Simulation summary

At the DFT (LDA) level, Co3Ag2Cu3 [P3m1] shows a computed band gap of 0.00 eV.